Calculated properties

PBEsol ΔSCF on r2SCAN+rVV10 geometries run on hydroxylated monoclinic ZrO2(-111), with 4.5 bridging OH per nm², N atom (bonded to 2 C and Sn; one of 2 alike) of intact adsorbed Sn(NMe2)4, coverage 0.75 per nm² (remark: not checked against measurements; a bond of the surface opens) finished: core-level N 1s binding-energy shift (relative to N bonded to 2 C and Sn in gaseous Sn(NMe2)4) = -1.27 eV
r2SCAN ΔSCF on r2SCAN+rVV10 geometries run on bare Si(100), with buckled dimers (p(2×2)), N atom (in C12H29N3Ta; bonded to 2 C and Ta; one of 2 alike) of reacted Ta(NtBu)(NEt2)3 (split into C12H29N3Ta (on Si) and C4H10N (on Si)), coverage 0.42 per nm² (remark: not checked against measurements; other products may be lower) finished: core-level N 1s binding-energy shift (relative to N bonded to 2 C and Ta in gaseous Ta(NtBu)(NEt2)3) = 0.83 eV, initial-state part of the N 1s shift (relative to N bonded to 2 C and Ta in gaseous Ta(NtBu)(NEt2)3) = 2.38 eV, final-state (screening) part of the N 1s shift (relative to N bonded to 2 C and Ta in gaseous Ta(NtBu)(NEt2)3) = -1.55 eV
PBEsol ΔSCF on r2SCAN+rVV10 geometries run on bare AlN(10-10), N atom (in C8H24N4Ta; bonded to 2 C and Ta; one of 2 alike) of reacted Ta(NMe2)5 (split into C8H24N4Ta (on Al and N) and C2H6N (on Al)), coverage 0.59 per nm² (remark: not checked against measurements; other products may be lower) finished: core-level N 1s binding-energy shift (relative to N bonded to 2 C and Ta in gaseous Ta(NMe2)5, a mean over 5 such atoms) = 1.47 eV
PBEsol ΔSCF on r2SCAN+rVV10 geometries run on bare Si0.5Ge0.5(100), with buckled dimers (p(2×2)), N atom (bonded to 2 C and Si, and to Si of the surface) of intact adsorbed SiMe2(NMe2)2, coverage 0.82 per nm² (remark: not checked against measurements; one random arrangement of the alloy; at best metastable, as a reacted form is lower) finished: core-level N 1s binding-energy shift (relative to N bonded to 2 C and Si in gaseous SiMe2(NMe2)2) = 1.33 eV
r2SCAN ΔSCF run on h-boron nitride, N_{B}-B_{N} associate, at the measured lattice, charge 0, atom: N with 2 B at 1.34 to 1.47 Å and 1 N at 1.43 Å, part of the defect (remark: such values missed their lab check) finished: core-level N 1s binding-energy shift (relative to the perfect crystal) = 1.05 eV, initial-state part of the N 1s shift (relative to the perfect crystal) = 1.23 eV, final-state (screening) part of the N 1s shift (relative to the perfect crystal) = -0.18 eV
r2SCAN ΔSCF on HSE06 geometries run on Al2O3 on Al0.25Ga0.75N(0001), N atom (bonded to 2 Al at 1.87 to 1.89 Å and 2 Ga at 1.95 to 1.99 Å; 3.3 Å from the defect's centre; 4.1 Å into the Al0.25Ga0.75N from the interface at the Ga face (0001) of Al0.25Ga0.75N) at an N vacancy (charge -1; 4.0 Å into the Al0.25Ga0.75N from the interface at the Ga face (0001) of Al0.25Ga0.75N) in a stack (remark: atoms' shifts narrowly missed their lab check; one small model of the interface; the glass has partly ordered) finished: core-level N 1s binding-energy shift (relative to the mean line inside the Al0.25Ga0.75N without the defect) = -0.85 eV
HSE06 ΔSCF on r2SCAN+rVV10 geometries run on Cu2O(111) (clean surface), N atom (bonded to 2 C and Si, and to Cu of the surface) of intact adsorbed SiMe2(NMe2)2, coverage 0.81 per nm² (remark: not checked against measurements; another termination may be more stable; the surface is metastable, as it has a lower form) finished: core-level N 1s binding-energy shift (relative to N bonded to 2 C and Si in gaseous SiMe2(NMe2)2) = 1.30 eV
r2SCAN ΔSCF run on gallium mononitride (GaN), F_{N}-Ca_{Ga} associate, charge -1, atom: N with 3 Ga at 1.87 to 1.90 Å and 1 Ca at 2.26 Å, 2.3 Å from the defect (remark: such values missed their lab check) finished: core-level N 1s binding-energy shift (relative to the perfect crystal) = -1.30 eV, initial-state part of the N 1s shift (relative to the perfect crystal) = -1.40 eV, final-state (screening) part of the N 1s shift (relative to the perfect crystal) = 0.10 eV
PBEsol ΔSCF on r2SCAN+rVV10 geometries run on adsorbate-free Ru (0001) facet, N atom (bonded to C and W, and to Ru of the surface) of intact adsorbed W(NtBu)2(NMe2)2, coverage 0.63 per nm² (remark: not checked against measurements; partly dissociated, with a bond stretched by over 18%; at best metastable, as a reacted form is lower) finished: core-level N 1s binding-energy shift (relative to N bonded to C and W in gaseous W(NtBu)2(NMe2)2, after adding the adsorbate-free surface's work function) = 0.24 eV
PBEsol ΔSCF on r2SCAN+rVV10 geometries run on amorphous HfO2 with 6.7 OH groups/nm², N atom (bonded to 2 C and Si, and to Hf of the surface) of intact adsorbed SiH2(NMe2)2, coverage 0.84 per nm² (remark: not checked against measurements; one small patch, and a learned potential made the glass) finished: core-level N 1s binding-energy shift (relative to N bonded to 2 C and Si in gaseous SiH2(NMe2)2) = -0.55 eV
RPBE ΔSCF on r2SCAN+rVV10 geometries run on Mo(110) surface with a 1/2 ML (2×1) oxygen overlayer in threefold sites, N atom (bonded to 2 C and Hf) of intact adsorbed HfCp(NMe2)3, coverage 0.89 per nm² (remark: not checked against measurements; at best metastable, as a reacted form is lower; the hole is probably overscreened in this small cell) finished: core-level N 1s binding-energy shift (relative to N bonded to 2 C and Hf in gaseous HfCp(NMe2)3, a mean over 3 such atoms, after adding the adsorbate-free surface's work function) = -0.05 eV
PBEsol ΔSCF on r2SCAN geometries run on monoclinic ZrO2(010) sandwiched between TiN(001) electrodes with an excess of 5.5 O atoms/nm², N atom (bonded to 6 Ti at 2.09 to 2.14 Å; 3.1 Å from the defect's centre; 4.3 Å into the electrode from the electrode's outer plane) at an N vacancy (4.3 Å into the electrode from the electrode's outer plane) in a stack (remark: atoms' shifts narrowly missed their lab check; one small model of the interface) finished: core-level N 1s binding-energy shift (relative to the same atom without the defect) = 0.13 eV, initial-state part of the N 1s shift (relative to the same atom without the defect) = 0.09 eV, final-state (screening) part of the N 1s shift (relative to the same atom without the defect) = 0.04 eV